DFT results

When the complex formed by substitutional arsenic on the nitrogen site and substitutional boron on the gallium site in wurtzite gallium nitride in #186 (charge +4, C1 symmetry, local vibrational mode: the 3rd highest of 5 found about its light atoms, mostly of atoms other than the defect's B) is calculated with DFT (r2SCAN) (remark: further local modes may be missing; may lie within the host's longitudinal optical band), the modal KE fraction (N neighbour, 1.47 Å from defect B) is 0.20, the modal KE fraction (N neighbour, 1.44 Å from defect B) is 0.17, the KE(defect B)/KE(mode) is 0.09, the fraction of the mode's kinetic energy on a nearby N atom (larger contribution of 2 such atoms) is 0.09 and the fractional contribution of a nearby nitrogen atom to the kinetic energy of the mode (lesser of 2 such contributions) is 0.08.
When Si on Hf's site next to a vacancy of Hf in monoclinic HfO2 in P21/c (charge -3, C1 symmetry, local vibrational mode: the 3rd highest of 3, mainly a stretch of O-Si) is calculated with DFT (r2SCAN) (remark: may lie within the host's longitudinal optical band), the modal KE fraction (O neighbour, 1.66 Å from defect Si) is 0.61, the KE(defect Si)/KE(mode) is 0.21, the modal KE fraction (O neighbour, 1.71 Å from defect Si) is 0.04 and the modal KE fraction (O neighbour, 1.59 Å from defect Si) is 0.02.